At the PBEsol level, the band of the skeletal bend at CH bonded to two C (mixed with the C-C stretch of CH bonded to two C; skeletal bend at C bonded to two C and Si; the higher in wavenumber of 2 such; one mode per cell) at the reacting site after the step O-H* + SiPh(OMe)3 → O-SiPh(OMe)2* + MeOH on hydroxylated (101) face of α-cristobalite SiO₂ with 4.9 OH nm⁻² present as single silanols (simulation cell of 1.6 nm²) (remark: such values missed their lab check in r2SCAN+rVV10; the product may have lower forms) shows a harmonic normal-mode frequency of 989 cm^-1.
At the r2SCAN+rVV10 level, the band of the symmetric Si-H stretch of SiH2 bonded to two Si (one mode per cell) at the reacting site after the step SiH2(g) → SiH2* (at the two atoms of one dimer (bare Si and bare Si)) on clean Si(001)-(2×1) surface (simulation cell of 2.4 nm²) (remark: the product may have lower forms) shows a harmonic normal-mode frequency of 2198 cm^-1, an anharmonic frequency (Morse estimate) of 2119 cm^-1 and a harmonic band position after H → D exchange of 1571 cm^-1.
At the rev-vdW-DF2 level, the band of the bend of OH bonded to two Hf (the 3rd highest in wavenumber of 3 such; 2 modes per cell) at the reacting site after the step O-H* + SiMe3(NMe2) → O-SiMe3* + HNMe2 on hydroxylated (001) surface of monoclinic HfO₂ with 7.6 bridging OH groups per nm² (simulation cell of 1.1 nm²) (remark: such values missed their lab check in r2SCAN+rVV10; the product may have lower forms) shows a harmonic band position averaged over modes with intensities as weights of 721 cm^-1.
According to r2SCAN, B on Si's site next to C on Si's site in β-Si3N4 (P63/m) (charge +1, Cs symmetry, local vibrational mode: the highest of 4 found about its light atoms, mainly a stretch of N-C) (remark: further local modes may be missing) has a mode frequency (harmonic) of 1281 cm^-1, a harmonic vibrational wavenumber after ¹²C → ¹³C isotopic substitution of the defect's C of 1250 cm^-1 and a harmonic wavenumber after ¹⁴N → ¹⁵N isotope substitution at an N site 1.38 Å from the defect C atom of 1272 cm^-1.
According to r2SCAN, C on O's site in α-Al2O3 (R-3c) (charge -1, C2 symmetry, local vibrational mode: the highest of 2) (remark: its lab check passed, but had no case like this) has a mode frequency (harmonic) of 983 cm^-1 and a harmonic vibrational wavenumber after ¹²C → ¹³C isotopic substitution of the defect's C of 954 cm^-1.
According to HSE06 at r2SCAN's lattice, the Al(Si)-B(Si) complex in 4H-SiC (4H polytype, charge 0, Cs symmetry, local vibrational mode: the 3rd highest of 3, mostly of atoms other than the defect's B, in a phonon gap) (remark: its lab check passed, but had no case like this; the structure may be metastable in r2SCAN) has a mode frequency (harmonic) of 675 cm^-1.
At the ωB97X-D3(BJ) level, gaseous MnH2⁺ (quintet, rearranged, cation of: manganese dihydride) shows a harmonic wavenumber of normal mode 1 of 3 in order of increasing frequency of 884 cm^-1, a harmonic wavenumber of normal mode 2 of 3 in order of increasing frequency of 1386 cm^-1 and a harmonic wavenumber of normal mode 3 of 3 in order of increasing frequency of 3261 cm^-1.
At the HSE06 at r2SCAN's lattice level, interstitial F next to interstitial H in wurtzite GaN (P63mc) (charge 0, Cs symmetry, local vibrational mode: the highest of 8, mainly a stretch of N-H) shows a mode frequency (harmonic) of 3636 cm^-1.
At the ωB97X-D3(BJ) level, gaseous BClBr2⁻ (doublet, anion of: dibromochloroborane) shows a harmonic wavenumber of normal mode 1 of 6 in order of increasing frequency of 142 cm^-1, a harmonic wavenumber of normal mode 2 of 6 in order of increasing frequency of 170 cm^-1, a harmonic wavenumber of normal mode 3 of 6 in order of increasing frequency of 248 cm^-1, a harmonic wavenumber of normal mode 4 of 6 in order of increasing frequency of 442 cm^-1, a harmonic wavenumber of normal mode 5 of 6 in order of increasing frequency of 621 cm^-1 and a harmonic wavenumber of normal mode 6 of 6 in order of increasing frequency of 711 cm^-1.
According to r2SCAN, Al on Ga's site next to interstitial O in InGaZnO4 (P2/m) (Ga and Zn ordered in rows, charge 0, Cs symmetry, local vibrational mode: the highest of 2, mainly a stretch of O-O) (remark: its lab check passed, but had no case like this) has a mode frequency (harmonic) of 989 cm^-1, a harmonic wavenumber after ¹⁶O → ¹⁸O isotopic substitution of the defect's oxygen of 964 cm^-1 and a harmonic vibrational frequency with one ¹⁶O atom 1.45 Å from the defect's O replaced by ¹⁸O of 960 cm^-1.